At the PBEsol+D3(BJ) level, Al$_{7}$GaN$_{8}$ (Cmmm, no. 65) shows a calculated bandgap of 3.37 eV.
At the BEEF-vdW level, Rb2CdZnF6 (Fm-3m) shows a cell volume per atom of 16.9 A^3/atom.